formula; case; method; remark; La self-force constant (same in all directions) [eV/Å²]
zinc blende InAs; La_In, zero net charge; DFT-r2SCAN; the host's gap nearly or wholly closes in this functional; 8.0